Computed values

DFT-LDA gives an α-phase In2Se3 monolayer (at +1% biaxial strain, in a form with sixfold metals and the middle anion moved towards a lower metal, on the polar form's lattice) (remark: not checked against measurements) a total energy referenced to the polar state of 8.89 meV per 5-atom cell. DFT-LDA predicts that a 2D Ga2Se3 monolayer of the α-In2Se3 structure type (in a form with sixfold metals and the middle anion moved along a lattice vector, on its own relaxed lattice) (remark: not checked against measurements; the gap closes away from the polar form, so it's sensitive to the k-mesh) has a total energy referenced to the polar state of 105.20 meV per 5-atom cell. HSE06 on r2SCAN+rVV10 geometries gives a 2D In2S3 monolayer of the α-In2Se3 structure type (at +2% biaxial strain, in a form with sixfold metals and the middle anion centred (AbCaB), on the polar form's lattice) (remark: not checked against measurements) a total energy referenced to the polar state of 221.27 meV per 5-atom cell. r²SCAN gives an α-In2Se3-type monolayer of Ga2S3 (at -1% biaxial strain, in a form with sixfold metals and the middle anion centred (AbCaB), on the polar form's lattice) (remark: not checked against measurements) a total energy referenced to the polar state of 441.80 meV per 5-atom cell.